DFT results

Within r2SCAN-D4//PBE0-D3(BJ), the gas-phase reaction GaMe3 + H2O → GaMe2(OH) + CH4 (remark: not checked against measurements; the barrier from the reactants' complex may be much higher) is found to have a one-step barrier height in enthalpy at 298 K with respect to the free reactants of 25.8 kJ/mol.